When SrLaGaSnO6 (space group Pc) (wavelength: 193, thickness: 2000, diameter: 50, bias: 3, gap: HSE06, bands: semilocal) is calculated with a photodiode's simulation (drift-diffusion, with HSE06's gap and AMSET on r²SCAN's bands), the photodiode 3 dB bandwidth is 4.68 GHz, the quantum efficiency at a wavelength of 193 nm is 100 %, the efficiency-bandwidth product is 4.68 GHz and the saturation current density J$_{sat}$ is 588.5 A/cm².
When Ta$_2$NbB$_2$(210) (space group No. 127) is calculated with DFT-r2SCAN, the workfunction is 4.41 eV.